monoclinic Al10Ga2As7PSb4 (Cm, monoclinic); PET-MAD-S 1.6 (machine-learned potential); volume per atom 25 Å3/atom
orthorhombic PtTa5 (Cmmm, orthorhombic); PBEsol; volume per atom 17 Å3/atom
cubic Zn2Ta3N (P4132, cubic); SevenNet-0 (machine-learned potential); volume per atom 14 Å3/atom
monoclinic Y3Se (C2/m, monoclinic); PBEsol; volume per atom 28 Å3/atom
monoclinic Ni3CoFe (Cm, monoclinic); HSE06; volume per atom 11 Å3/atom
tetragonal Zn2PdAgTi8 (I4/mmm, tetragonal); AM05; volume per atom 16 Å3/atom
RbInPo (Cmcm); r²SCAN; volume per atom 42 Å3/atom
NbAg (Pm-3m); LDA; volume per atom 17 Å3/atom
orthorhombic Sn2Al2La (Fmmm, orthorhombic); HSE12s+SOC; volume per atom 25 Å3/atom
tetragonal Ga2Nb2Ti (P4/mbm, tetragonal); r²SCAN; volume per atom 17 Å3/atom
rhombohedral SnAu2Mg4 (R-3m, rhombohedral); PET-MAD-S 1.6 (machine-learned potential); volume per atom 21 Å3/atom
TiAl5 (Cmmm); r²SCAN; volume per atom 16 Å3/atom